Computed values

chlorinated m-HfO2(-111) with 9.2 Cl/nm², reaction Hf(dmae)2* + Cl* + Hdmae(g) → Hf(dmae)3* + HCl(g) (dmae = 2-dimethylaminoethoxide) at a top Hf atom (originally bonded to 4 O and 3 Cl), 1.31 nm² surface cell
functional: rev-vdW-DF2//r²SCAN+rVV10
remark: not checked against measurements; includes the strain of a crowded layer; may include a rearrangement of the surface
ΔE_uptake of the ligand: -0.01 eV

alpha-alumina (R-3c, rhombohedral), Al_i, total magnetization (μB): 1 for q = +2, 0 for q = +1
functional: DD-r²SCAN
remark: one charge is never the lowest (negative U)
trap level E_t − E_v (+2/+1): 7.46 eV
trap depth E_c − E_t (+2/+1): 2.69 eV

non-crystalline SiOₓ of composition x = 1.75 (Si40O70 cell), reaction Si-Si + HCl → Si-Cl + H-Si of one molecule with one Si-Si bond, single site chosen for a low-energy TS: bond length 2.35 Å, Si under attack bound to 3 O and 1 Si, departing Si bound to 3 O and 1 Si with angles of 105°, 112° and 116° to that bond
functional: PBE0-D3(BJ) on r²SCAN+rVV10 geometries
remark: the same calculation in r2SCAN+rVV10 missed its lab check on reaction energies; the glass is a bond-switching model
ΔE_rxn (vs. free molecule + empty glass, negative = favourable): -0.33 eV

interstitial hydrogen in amorphous indium gallium zinc oxide (In:Ga:Zn = 1:1:2), Fermi level at the conduction band edge, relative to ½H2
functional: DD-PBE0
remark: a learned potential made the glass; the activation energy is too high, to judge by measurements
σ(E_f,min + E_m,LR) over samples, q = +1: 0.10 eV

gaseous MnEt(CO)5, name: pentacarbonyl(ethyl)manganese
functional: G0W0@ωB97X-D3(BJ)//ωB97X-D3(BJ)
remark: not checked against measurements
negative of the energy of occupied level 13 relative to vacuum, counted from the highest, degenerate levels grouped: 16.4 eV
negative of the energy of occupied level 14 relative to vacuum, counted from the highest, degenerate levels grouped: 17.1 eV
negative of the energy of occupied level 15 relative to vacuum, counted from the highest, degenerate levels grouped: 19.1 eV
negative of the energy of occupied level 16 relative to vacuum, counted from the highest, degenerate levels grouped: 19.6 eV
negative of the energy of occupied level 17 relative to vacuum, counted from the highest, degenerate levels grouped: 20.1 eV
negative of the energy of occupied level 18 relative to vacuum, counted from the highest, degenerate levels grouped: 23.7 eV

ligand-exchange pathway from Pt(CH3)2(CO)2 + SiCl(CH3)3 to Pt(CH3)Cl(CO)2 + Si(CH3)4 in the gas phase
functional: ωB97M-V//ωB97X-D3(BJ)
Eckart tunnelling correction κ for the highest-energy TS at 100 °C: 1
Eckart tunnelling correction κ for the highest-energy TS at 200 °C: 1
Eckart tunnelling correction κ for the highest-energy TS at 300 °C: 1
Eckart tunnelling correction κ for the highest-energy TS at 400 °C: 1

gas-phase dissociative ionization e⁻ + TiH(iPr)3 → Ti(iPr)3 + H⁺ + 2 e⁻
functional: PBE0-D3(BJ)//ωB97X-D3(BJ)
remark: not checked against measurements
thermochemical threshold E_th(0 K): 16.35 eV

Pca2_1 ZrO2 (001) slab in vacuum (12 cation layers), P_s along c, 1 × (OH⁻ on the + face, H⁺ on the − face) adsorbed per cell of area 27 Å²
functional: r²SCAN+rVV10
remark: not checked against measurements; rough, as the bare film leaves this phase
H2O uptake energy of the bare film, normalised to the number of charge pairs placed on its faces (negative if favourable): -1.664 eV